With r2SCAN+rVV10, we obtain for the (021) surface of LiPbCl3 (Cmcm) a surface energy σ of 0.38 J m⁻².

With r2SCAN+rVV10, we obtain for a (01-12)-oriented rhombohedral PaV3O6 surface (R3, #146) (remark: may be polar) a surface energy σ of 1.56 J m⁻².